With r2SCAN ΔSCF on r2SCAN+rVV10 geometries, we obtain for a Cl atom (bonded to Zr, and to Rh of the surface; one of 4 alike) of intact adsorbed ZrCl4 on bare Rh(111) surface (coverage = 1.01/nm2) (remark: its lab check passed, but had no case like this) a binding energy of the Cl 2p3/2 photoemission line (zero at the Fermi level, calibrated using one measured line) of 198.34 eV.
With PBEsol ΔSCF on r2SCAN+rVV10 geometries, we obtain for a Cl atom (bonded to W, and to Al and 2 Ru of the surface) of intact adsorbed WCl6 on bare, unpassivated (110) RuAl (coverage = 1.00/nm2) (remark: its lab check passed, but had no case like this; at best metastable, as a reacted form is lower) a binding energy of the Cl 2p3/2 photoemission line (zero at the Fermi level, calibrated using one measured line) of 199.51 eV.
Calculations on a Cl atom (bonded to 3 Ru of the surface) of reacted AlMe2Cl (split into CH3Al (on Ru), CH3 (on Ru) and Cl (on Ru)) on bare Ru(0001) surface (coverage = 0.99/nm2) with r2SCAN ΔSCF on r2SCAN+rVV10 geometries (remark: its lab check passed, but had no case like this; other products may be lower) yield a binding energy of the Cl 2p3/2 photoemission line (zero at the Fermi level, calibrated using one measured line) of 198.89 eV.
With RPBE ΔSCF on r2SCAN+rVV10 geometries, we obtain for a Cl atom (bonded to Si, and to Ni of the surface) of intact adsorbed SiMe3Cl on bare Pnma-NiSi(010) (shortest cell edge along b) (coverage = 0.89/nm2) (remark: its lab check passed, but had no case like this; the thin slab distorts; the surface is metastable, as it has a lower form; at best metastable, as a reacted form is lower) a binding energy of the Cl 2p3/2 photoemission line (zero at the Fermi level, calibrated using one measured line) of 199.93 eV.